Simulation summary

r2SCAN meta-GGA run on La3Pt2B2N3 [I4/mmm] finished: ΔHf = -1.3 eV per atom
r2SCAN meta-GGA run on TiCrCo2 intermetallic [P4/mmm] finished: ΔHf = -0.2 eV per atom
r2SCAN meta-GGA run on magnesium nickel nitride Mg2Ni6N [Fm-3m] finished: ΔHf = -0.2 eV per atom
r2SCAN meta-GGA run on actinium indium chromium sulfide Ac2InCrS6 [P21/c] finished: ΔHf = -1.7 eV per atom